AlPd<sub>5</sub>Ni<sub>4</sub>Ti<sub>2</sub> (P4/mmm) by DFT (LDA) → shear modulus 100 GPa, Young's modulus 262 GPa
AgBa<sub>2</sub>Li<sub>2</sub>AsTe<sub>2</sub> (P6<sub>3</sub>mc), neutral Te vacancy by r2SCAN+rVV10 → change of the net moment by a vacancy 0.96 μB